First-principles data

Compound & System & Theory & Mo-N Wiberg bond order (bond to the leaving group) & Intrinsic atomic orbital charge on the central Mo [e] & Intrinsic atomic orbital charge on the leaving N [e] \\
\hline
third transition state in the aqueous cleavage of the Mo-N bond of MoO2(OH)-NHMoO2OH (a cluster model of the oxidised surface of a nitride of Mo) by HO2⁻ (keeping its O-O bond) & 3 further explicit waters, etchant at 1 mol/L, a path on which the metal first binds the new group; at this point: Mo-N breaks & ωB97M-V/SMD//B3LYP-D4 & 0.04 & 1.93 & -0.96 \\
transition state in the aqueous cleavage of the Mo-N bond of MoO2(OH)-NHMoO2OH (a cluster model of the oxidised surface of a nitride of Mo) by OH⁻ & 3 further explicit waters, etchant at 1 mol/L, hydrolysis; at this point: Mo-N breaks & ωB97M-V/SMD//B3LYP-D4 & 0.05 & 1.88 & -0.95 \\